Simulation summary

When AsGa4PSb2 [I-4] (uniaxial strain ε = +0.5% along [100]) is calculated with HSE06 hybrid DFT, the calculated smallest direct gap is 1.212 eV, the energy relative to the unstrained cell is 0.155 meV/atom and the uniaxial stress, positive in tension is 0.400 GPa.